Simulation summary

Q: What does r2SCAN+rVV10 give for La4C2S (space group R-3m)?
A: The E_f is -0.86 eV/atom.